With r2SCAN+DMFT at 600 K with a fixed double counting, we obtain for Ba₂MnS₃ (Pnma) a percentage of magnetic-ion-derived states at the poorer edge of the DMFT gap E_g, reported as 0 if E_g is zero or set by a wide band of 27 %.